Calculated properties

| compound | symmetry | method | result |
|---|---|---|---|
| AgGaSn2 | P4/mmm, tetragonal | r²SCAN | mass density 7.692 g/cm³; average nearest-neighbour interatomic distance 3.090 angstrom; cell parameter a 3.270 angstrom; c-axis lattice parameter 8.377 angstrom; mean distance between the silver site and the 12 closest atoms 3.130 angstrom |
| NbW | Cmmm | r²SCAN | mass density 13.70 g/cm³; average nearest-neighbour interatomic distance 2.790 angstrom; cell parameter a 3.218 angstrom; lattice constant b 4.559 angstrom; c-axis lattice parameter 4.571 angstrom; mean distance between the niobium site and the 8 closest atoms 2.793 angstrom |
| Cd2Be3S3Se2 | R3m, rhombohedral | HSE | mass density 4.312 g/cm³; average nearest-neighbour interatomic distance 2.241 angstrom; cell parameter a 3.742 angstrom; c-axis lattice parameter 48.20 angstrom; mean distance between the beryllium site and the 4 closest atoms 2.225 angstrom |
| YCuIn3 | I4mm | r²SCAN | mass density 7.298 g/cm³; average nearest-neighbour interatomic distance 2.701 angstrom; cell parameter a 4.365 angstrom; c-axis lattice parameter 11.87 angstrom; mean distance between the yttrium site and the 16 closest atoms 3.505 angstrom |